Crystal & Space group & Functional & Result & experiment \\
\hline
BaTa$_{2}$O$_{6}$ & P4/mmm, tetragonal & DFT (r2SCAN) & volumetric mass density 7.77 g/cm^3; energy relative to competing phases 56 meV atom⁻¹; cohesive energy per atom 7.08 eV per atom & BaTa2O6 (hexagonal, P6/mmm): density = 7.65 g/cm³ (experimental density) \\
RbNi$_{4}$Sn$_{5}$ & P-6m2, hexagonal & DFT (PBE) & formation energy per atom -0.14 eV per atom & - \\